First-principles data

Crystal	Space group	Case	Functional	Remark	Result
tetragonal SnTiO3	-	-	r²SCAN	doubtful: it includes the strain energy of another functional's geometry	ΔHf -2.4 eV per atom
Ag6Au2In	Immm	at the lattice parameters of Cu2Ag6In	r²SCAN	-	D(E) averaged from about 0.2 eV below to about 0.2 eV above EF 0.256 states/eV per atom
Sn3VS2Se6	P3m1	-	r2SCAN+rVV10	-	total magnetic moment per atom 0.1 μB/atom
TaV3Pd4	Fmm2	-	PET-OMAD-S (machine-learned potential)	doubtful	volume 14 Å³/atom
ordered Ba0.25Ca0.75O	Cmmm	pressurized to 3 GPa	r2SCAN-L	-	computed smallest direct gap 2.956 eV
Zr2Ti2Au	Cmmm	-	PET-OMat-S (machine-learned potential)	-	ΔHf -0.2 eV per atom
FeCoPt	Pnma	at the lattice parameters of FeCoNi	r²SCAN	-	D(E) averaged from about 0.4 eV below to about 0.4 eV above EF 0.745 states/eV per atom; electron spin polarization in an energy window around EF -61.82 %; maximum atom-resolved spin moment 2.841 μB
α-NaHg	-	pressurized to 2 GPa	r²SCAN	-	D(E) averaged from about 0.4 eV below to about 0.4 eV above EF 0.370 states/eV per atom
Ti6AlGaN2	Amm2	-	SevenNet-0 (machine-learned potential)	-	G_VRH 52.36 GPa; Young's modulus (Voigt–Reuss–Hill average) 138.7 GPa; ν_VRH 0.325; speed of sound (longitudinal, polycrystalline) 6.441 km/s; S-wave velocity of the polycrystalline material 3.282 km/s; Debye temperature (elastic) 453.5 K
Pb2CdSnS4	Cmmm	-	optB88-vdW	doubtful: it includes the strain energy of another functional's geometry	ΔHf -0.7 eV per atom
ordered Cs0.5K0.5PbAs	P3m1	-	HSE06	doubtful: it includes the strain energy of another functional's geometry	ΔHf -0.4 eV per atom
Pb5Se2S2Te	Immm	on the lattice of Ba5Se2S2Te	HSE06	-	computed Eg 1.1 eV